| Formula | Space group | Case | Theory | Remark | Result |
|---|---|---|---|---|---|
| HfLi₄Hg | C2/m, #12 | - | BEEF-vdW | doubtful: it relaxed to a cell whose proportions differ from the given one's by over 8% | average volume per atom 18.5 Å^3/atom |
| CsRbMgFeH6 | P3m1 | - | PBEsol+DMFT | - | long-time d-shell moment in the paramagnet (maximum over sites) 0.056 μ_B; maximum equal-time d-shell moment 1.245 μ_B |
| SnTe₃ | P4/mmm, #123 | - | PBEsol | doubtful | average vF 10.03 10⁵ m/s |
| ordered AgTe₀.₅S₀.₅ | Cmc2₁, #36 | (1 0 0) surface, t_film = 8.9 Å | r2SCAN | - | calculated direct band gap 1.109 eV |
| ZnGa₂SiAs₄ | I4̄2m, #121 | - | HSE06 | - | average volume per atom 22.3 Å^3/atom |
| AgInGeO₄ | I4̄, #82 | (1 0 0) surface, t_film = 13.5 Å | r2SCAN | - | average distance from each atom to its closest neighbor 1.870 Å; slab thickness between the outermost nuclei 13.04 Å; shortest interatomic contact 1.693 Å |
| Hf₄GaAsN₂ | P6̄m2, #187 | neutral Hf interstitial, supercell size: 32 atoms, reference: pure elements | HSE06 | doubtful: it includes the strain energy of another functional's geometry | ΔEf 2.51 eV |
| ordered W₀.₅Mo₀.₅Ge₂ | P4/mmm, #123 | (1 1 0) surface, t_film = 7.0 Å | HSEsol | - | average DOS within approximately ±0.2 eV of the Fermi level 0.563 states/eV per atom |